Computed values

r2SCANh predicts that Bi3SbSe8 (space group P1) (remark: doubtful: it includes the strain energy of another functional's geometry) has an energy of mixing from SbSe2 and BiSe2 in the C2/m structure of 1.208 meV/atom.
rev-vdW-DF2 gives BiSb3Se8 (space group P1) an energy of mixing from SbSe2 and BiSe2 in the C2/m structure of 0.674 meV/atom.